First-principles data

ordered In₀.₅Ga₀.₅Sb (P3m1) / MACE-MPA-0+D3(BJ) (machine-learned potential) / V/N 32 Å3/atom